Computed values

Formula	System	Theory	Remark	Normal stress σ at a strain of 23.25% [GPa]	Normal stress σ at a strain of 24% [GPa]
substitutional Ta at the Σ5(310)[001] symmetric tilt grain boundary in fcc Cu	0.20 nm² of GB area per Ta atom, stretched perpendicular to the GB plane at 0 K, in-plane lattice parameters fixed, bicrystal of 40 sites, 3.6 Å minimum width, GBs 12 Å apart, strain measured from the undoped bicrystal length, tension taken as positive	RPBE	not fully relaxed	11.3	11.6